Computed values

Crystal	Space group	Case	Functional	Remark	CBM depth below vacuum [eV]
BiSb3SeTe5	Cm, #8	2D form, 2 layers	HSE06@PBE	doubtful	4.10
ZrSSe	Pmn21	sheet, 2 layers	r2SCAN+D3(BJ)-ATM	-	5.19
Sr2AlBiO6	I4/m	(100) surface, 11.1 Å film	DFT-PBEsol	-	5.71
Fr2SnI4	I4/mmm, #139	(100) slab, 6.1 Å film	HISS	-	2.81
Hf2PtS3Se3	-	neutral missing S atom (v(S)) (site 1 of 3) in a sheet, 27-atom cell	DFT-HSE06	-	5.43
InAlAsSb	Pmn21, #31	(110) slab, 7.5 Å film	DFT-HSE06	-	3.60
In2Al3P4Sb	R3m, #160	(11-20) slab, 6.1 Å film	DFT-HSE06	-	4.65
Mg2PbS3	-	(11-20)-oriented film, about 8 Å thick (on the ordered crystal's own axes), with Zn for the outermost Pb	optB86b-vdW	-	4.45
KCdAs	P4/nmm, #129	(100) slab, 4.5 Å film	DFT-HSE06	-	1.65
KMgSbCl6	P312, #149	(11-20) slab, 13.4 Å film	DFT-PBEsol	-	3.55
SrNiF6	R-3m, #166	(11-20) slab, 7.1 Å film	PBEsol+U	-	7.30
CdZrF6	Fm-3m, #225	(001) slab, 4.2 Å film	DFT-HSE06	-	4.07